Within r2SCAN meta-GGA, CaSiN2 (Pbca) is found to have a nearest-neighbour bond length d(Si–N) of 1.73 Å and a nearest-neighbour bond length d(Ca–N) of 2.40 Å.
Within r2SCAN+rVV10, La6As3PS2 (C2/m) is found to have a C44 of 75.6 GPa, a C55 of 37.8 GPa, a C66 of 34.3 GPa, a C15 of 19.6 GPa, a C25 of -10.0 GPa and a C35 of -7.7 GPa.